Calculated properties

GGA-PBEsol run on Zr2TiWS8 (C2/m, #12) finished: polycrystalline shear wave velocity = 2.605 km/s, Debye temperature from elastic constants = 316.6 K
HSE06 hybrid DFT run on VZnGa2 (P4/mmm) finished: polycrystalline shear wave velocity = 2.934 km/s, Debye temperature from elastic constants = 395.2 K
GGA-PBEsol run on PdPtHf2 (Cmmm, #65) (remark: doubtful: it relaxed to a cell whose proportions differ from the given one's by over 8%) finished: polycrystalline shear wave velocity = 1.377 km/s, Debye temperature from elastic constants = 178.7 K
PET-OMAD-S (machine-learned potential) run on GaZn3Pd3Ba3Si2 (Cm, #8) finished: polycrystalline shear wave velocity = 1.747 km/s, Debye temperature from elastic constants = 204.9 K
GGA-PBEsol run on Be2RaAsP (Cmcm, #63) finished: polycrystalline shear wave velocity = 2.787 km/s, Debye temperature from elastic constants = 343.4 K
GGA-PBEsol run on CeAgO (P4/nmm) finished: polycrystalline shear wave velocity = 2.042 km/s, Debye temperature from elastic constants = 255.8 K
GGA-PBEsol run on Cd6S2Te3Se (Cm, #8) finished: polycrystalline shear wave velocity = 1.626 km/s, Debye temperature from elastic constants = 175.7 K
GGA-PBEsol run on PbSn3Ba2O6 (P1, #1) finished: polycrystalline shear wave velocity = 1.695 km/s, Debye temperature from elastic constants = 205.5 K
EAM (force field) run on Mo9TiTa2 (Immm, #71) finished: polycrystalline shear wave velocity = 3.101 km/s, Debye temperature from elastic constants = 408.7 K
GGA-PBEsol run on Ga2AgCuS2Se2 (P1, #1) finished: polycrystalline shear wave velocity = 2.251 km/s, Debye temperature from elastic constants = 272.0 K
PET-OMat-S (machine-learned potential) run on Ir6FeNb (P-6m2, #187) (remark: not the ground state) finished: polycrystalline shear wave velocity = 2.689 km/s, Debye temperature from elastic constants = 365.5 K
GGA-PBEsol run on BGa3Al4N8 (P3m1) finished: polycrystalline shear wave velocity = 4.016 km/s, Debye temperature from elastic constants = 617.8 K
GGA-PBEsol run on Al4NP2As (Pmm2, #25) finished: polycrystalline shear wave velocity = 4.040 km/s, Debye temperature from elastic constants = 513.3 K
MACE-MPA-0 (machine-learned potential) run on Ga3AlMn4La2C2 (I4mm, #107) finished: polycrystalline shear wave velocity = 3.186 km/s, Debye temperature from elastic constants = 422.5 K
GGA-PBEsol run on Pt4Cr (I4/m, #87) (remark: not the ground state) finished: polycrystalline shear wave velocity = 2.452 km/s, Debye temperature from elastic constants = 335.7 K
PET-OMat-S (machine-learned potential) run on GaCd3In2Zn2Sr2 (C2, #5) (remark: doubtful: it relaxed to a cell whose proportions differ from the given one's by over 8%) finished: polycrystalline shear wave velocity = 1.652 km/s, Debye temperature from elastic constants = 187.4 K
PET-OMAD-S (machine-learned potential) run on PbSnIn7 (P312, #149) finished: polycrystalline shear wave velocity = 0.790 km/s, Debye temperature from elastic constants = 90.09 K
MACE-MPA-0+D3(BJ) (machine-learned potential) run on NbLa2AsO8 (I-4m2, #119) finished: polycrystalline shear wave velocity = 2.610 km/s, Debye temperature from elastic constants = 348.1 K
PET-MAD-S 1.6 (machine-learned potential) run on MgZn3Si4As8 (P1) finished: polycrystalline shear wave velocity = 3.035 km/s, Debye temperature from elastic constants = 357.7 K
SevenNet-0 (machine-learned potential) run on BeCu2SnSe3S (P1) finished: polycrystalline shear wave velocity = 2.007 km/s, Debye temperature from elastic constants = 242.9 K
MACE-MPA-0 (machine-learned potential) run on TlRbCs3Br5 (P1, #1) finished: polycrystalline shear wave velocity = 1.161 km/s, Debye temperature from elastic constants = 107.1 K
PET-OMat-S (machine-learned potential) run on BiLaNa2TeS3 (Pm, #6) finished: polycrystalline shear wave velocity = 2.014 km/s, Debye temperature from elastic constants = 221.2 K
PET-MAD-S 1.6 (machine-learned potential) run on CsKWO2F4 (Cm) finished: polycrystalline shear wave velocity = 1.406 km/s, Debye temperature from elastic constants = 178.2 K
PET-OMAD-S (machine-learned potential) run on Be2Si2Bi3Sb (C2, #5) finished: polycrystalline shear wave velocity = 2.101 km/s, Debye temperature from elastic constants = 234.6 K
r2SCAN meta-GGA run on GaCoMnW (I4/mmm, #139) finished: polycrystalline shear wave velocity = 2.821 km/s, Debye temperature from elastic constants = 406.2 K
GGA-PBEsol run on NaK2SbS2Se2 (Fmm2, #42) finished: polycrystalline shear wave velocity = 1.407 km/s, Debye temperature from elastic constants = 155.4 K
PET-MAD-S 1.6+D3(BJ) (machine-learned potential) run on Bi3Al3Cd2ZnTe3 (Cm, #8) finished: polycrystalline shear wave velocity = 1.831 km/s, Debye temperature from elastic constants = 191.7 K
PET-OMAD-S (machine-learned potential) run on Zn2Hg2SeS3 (C2, #5) finished: polycrystalline shear wave velocity = 1.883 km/s, Debye temperature from elastic constants = 222.2 K
PET-OMat-S (machine-learned potential) run on RuNiSrSiGe (C2221, #20) finished: polycrystalline shear wave velocity = 2.898 km/s, Debye temperature from elastic constants = 362.9 K
GGA-PBEsol run on Ag4RuCuSc4 (Cmmm, #65) finished: polycrystalline shear wave velocity = 2.275 km/s, Debye temperature from elastic constants = 294.3 K
GGA-PBEsol run on AlGaSe2 (Pnma, #62) finished: polycrystalline shear wave velocity = 2.188 km/s, Debye temperature from elastic constants = 253.3 K
GGA-PBEsol run on BaSe2S (Cc) finished: polycrystalline shear wave velocity = 1.490 km/s, Debye temperature from elastic constants = 157.8 K